With LAK on r2SCAN geometries, we obtain for ZnSe (F-43m) with 6.25% of the Zn atoms replaced by Ga (1.4×10²¹ cm⁻³) (without spin-orbit coupling, periodic arrangement of neutral dopant atoms, undoped bulk r2SCAN cell dimensions) (remark: not checked against measurements; its carriers are neither clearly free nor bound) a calculated mean position of the majority-spin Ga s level in the band gap with respect to the valence band top of 2.27 eV, a calculated majority-spin Ga s gap-level bottom above the VBM of 1.97 eV, a calculated top of the majority-spin Ga s impurity band in the band gap, measured from the valence band maximum of 2.34 eV, a filling fraction of the majority-spin Ga s state in the bandgap of 98 % and a fraction of the majority-spin Ga s in-gap state localized on Ga of 36 %.